Ni<sub>6</sub>PtSb in No. 187 by r2SCAN + spin-orbit coupling -> MCA constant -4.49 MJ/m³, MCA energy -0.39 meV per magnetic atom
TaV<sub>2</sub>Au<sub>2</sub> in No. 139 by r2SCAN + spin-orbit coupling -> MCA constant 2.32 MJ/m³, MCA energy 0.59 meV per magnetic atom
SnVS2 in R-3m by r2SCAN + spin-orbit coupling -> MCA constant 0.0030 MJ/m³, MCA energy 0.0015 meV per magnetic atom
HfTi2Bi in P4/mmm by r2SCAN + spin-orbit coupling -> MCA constant -1.17 MJ/m³, MCA energy -0.29 meV per magnetic atom